non-crystalline HfO2 with 6.7 surface OH groups per square nanometer, inhibitor layer of (3-aminopropyl)triethoxysilane (bound by APTES + H* → SiC7H18NO2* + C2H6O), 1.19 nm² periodic slab model by optB88-vdW//r2SCAN+rVV10 (remark: r2SCAN+rVV10 missed its lab check on layers' densities and losses; one patch of a glass that a learned potential made) => reaction energy per added molecule (from 0 to 0.8 per nm²) -1.91 eV
clean TiN (100) facet, MoO2Cl2 adsorbed on a full inhibitor layer of butylamine (bound by BuNH2 → C4H10N* + ½ H2; 5.6 per nm²), less one molecule per cell,, 1.78 nm² periodic slab model by transition-state theory on r2SCAN+rVV10 (remark: not checked against measurements; with estimated vibrations) => Arrhenius activation energy of molecular desorption (400 °C) 4.85 eV, log10 of the prefactor of molecular desorption in s⁻¹ (400 °C) 19.1, log10 of the rate constant of molecular desorption in s⁻¹ (250 °C) -27.7, log10 of the rate constant of molecular desorption in s⁻¹ (400 °C) -17.2, log10 of the rate constant of molecular desorption in s⁻¹ (550 °C) -10.6
W(110) with a (2×1) overlayer of 0.5 ML O in threefold hollow sites, reaction MoOCl4 → MoCl2* + O* + Cl* + Cl* (in which further bonds part too), 1.13 nm² periodic slab model by r2SCAN+rVV10 (remark: not checked against measurements) => reaction energy (from the separated reactants to the adsorbed products) -5.25 eV
bare Ru(0001), tris(tert-butoxy)(hydroxy)silane adsorbed on a full inhibitor layer of aniline (bound by aniline → C6H6N* + ½ H2; 1.9 per nm²), 1.57 nm² cell by optB88-vdW//r2SCAN+rVV10 (remark: not checked against measurements) => molecular adsorption energy (negative if bound) -1.72 eV
non-crystalline SiO2 with 4.1 surface OH groups per square nanometer, dicarbonyl(cyclopentadienyl)(ethyl)ruthenium adsorbed on a full inhibitor layer of bis(dimethylamino)dimethylsilane (bound by SiMe2(NMe2)2 + H* → SiC4H12N* + C2H7N; 2.1 per nm²), 1.45 nm² periodic slab model by transition-state theory on optB88-vdW//r2SCAN+rVV10 (remark: not checked against measurements; one patch of a glass that a learned potential made; the slab has a lower form; with estimated vibrations) => Arrhenius activation energy of molecular desorption (250 °C) 0.90 eV, log10 of the rate constant of molecular desorption in s⁻¹ (150 °C) 7.2, log10 of the rate constant of molecular desorption in s⁻¹ (250 °C) 9.2, log10 of the rate constant of molecular desorption in s⁻¹ (350 °C) 10.6
clean Cu(111), reaction [C2H3O2]* + CoCp(CO)2 → [C2H3O2]Co(C5H5)(CO)* + CO (CoCp(CO)2 = dicarbonyl(cyclopentadienyl)cobalt) at a full inhibitor layer of acetic acid (bound by AcOH → C2H3O2* + ½ H2; 6.7 per nm²), less one molecule per cell,, lateral cell area 1.48 nm², under 10 Pa of gas by transition-state theory on rev-vdW-DF2//r2SCAN+rVV10 (remark: not checked against measurements; its electronic state is in doubt; with estimated vibrations) => log10 of the net rate per site in s⁻¹, ignoring competing reactions (150 °C) -17.5, log10 of the net rate per site in s⁻¹, ignoring competing reactions (250 °C) -14.3, log10 of the net rate per site in s⁻¹, ignoring competing reactions (350 °C) -12.1